monoclinic Li2PbGeTeS2Se (Cm, No. 8)
functional: HSE
remark: doubtful: the cell and its end members may not have kept one structure
ΔE_mix vs. Cm Li2PbGeS3Se and Cm Li2PbGeTe3Se: 20.17 meV per atom